{"compound": "LaCoO3", "space_group": "Pnma", "measured": "LaCoO3 (R-3c): density 7280 kg/m³ (298 K, from lattice constants)", "method": "r2SCAN+U", "calculated density [g/cm3]": 6.85}
{"compound": "manganese titanium tin oxide MnTi₆SnO₁₆", "space_group": "Cmm2", "method": "r2SCAN+U", "calculated density [g/cm3]": 4.72, "energy relative to competing phases [meV atom⁻¹]": 27}
{"compound": "sodium nickel cobalt oxide NaNi₂CoO₆", "space_group": "Cm", "method": "r2SCAN+U+rVV10", "calculated density [g/cm3]": 4.42, "energy relative to competing phases [meV atom⁻¹]": 13}
{"compound": "Al₂Ca₂GeSi₂Zn", "space_group": "P3m1", "method": "r2SCAN", "calculated density [g/cm3]": 3.19, "energy relative to competing phases [meV atom⁻¹]": 22, "cohesive energy of the solid [eV atom⁻¹]": 3.69, "electronic density of states at the Fermi level N(EF) [per eV per atom]": 0.13}
{"compound": "bismuth vanadium bromide Bi₃V₂Br₄", "space_group": "P1̄", "method": "r2SCAN+rVV10", "calculated density [g/cm3]": 6.07, "energy relative to competing phases [meV atom⁻¹]": 55, "cohesive energy of the solid [eV atom⁻¹]": 3.40}
{"compound": "Ir₃ZnGa₂ intermetallic", "space_group": "P3̄m1", "method": "r2SCAN", "calculated density [g/cm3]": 15.82, "energy relative to competing phases [meV atom⁻¹]": -10, "cohesive energy of the solid [eV atom⁻¹]": 5.20, "electronic density of states at the Fermi level N(EF) [per eV per atom]": 0.17}
{"compound": "chromium molybdenum oxide Cr₃Mo₂O₁₂", "space_group": "Pbcn", "method": "r2SCAN", "calculated density [g/cm3]": 4.16, "energy relative to competing phases [meV atom⁻¹]": 43, "cohesive energy of the solid [eV atom⁻¹]": 5.37}
{"compound": "C₆Li₂N₂Ta₇", "space_group": "C2/m", "method": "r2SCAN", "calculated density [g/cm3]": 11.82, "energy relative to competing phases [meV atom⁻¹]": 88, "cohesive energy of the solid [eV atom⁻¹]": 7.41, "electronic density of states at the Fermi level N(EF) [per eV per atom]": 0.30}